Simulation summary

Crystal; Symmetry; Case; Functional; Electron work function [eV]
W4V5Nb(110) surface; P4/mmm, tetragonal; 8.6 Å thick layer; DFT-PBEsol; 4.81
Sn2Sc6N(111) surface; Fm-3m, cubic; 15.4 Å thick layer; DFT-PBEsol; 3.83